{"compound": "Ir2PdGa3", "space_group": "P4/mmm", "method": "r²SCAN", "DOS within ~0.4 eV of E_F [states/eV per atom]": 0.243}